DFT results

At the SevenNet-l3i5 (machine-learned potential) level, Al3O2SSc9 [P-3m1] shows a formation enthalpy of -1.32 eV/atom.

At the r2SCAN-L level, Au2InNi2Pd [P3m1] shows a formation enthalpy of -0.02 eV/atom.

According to N12, Fe5Ni4Si3 [Imm2] (Imm2 order with 67% unlike pairs) (remark: doubtful: it includes the strain energy of another functional's geometry) has a formation enthalpy of -0.43 eV/atom.

At the PET-MAD-S 1.6 (machine-learned potential) level, As2BiK4Mg4Sb [I4mm] shows a formation enthalpy of -0.76 eV/atom.

According to optB88-vdW, Po3TeY4 [Pm-3m] has a formation enthalpy of -1.08 eV/atom.

According to AM05, Hf4GaSe8 [F-43m] (remark: doubtful: it includes the strain energy of another functional's geometry) has a formation enthalpy of -1.15 eV/atom.

According to r2SCAN meta-GGA, Ca2Ir4Si3Zn [P-4m2] has a formation enthalpy of -0.88 eV/atom.

According to HSE06 hybrid DFT, CuSb2Sn [I-42d] (remark: doubtful: it includes the strain energy of another functional's geometry) has a formation enthalpy of 0.07 eV/atom.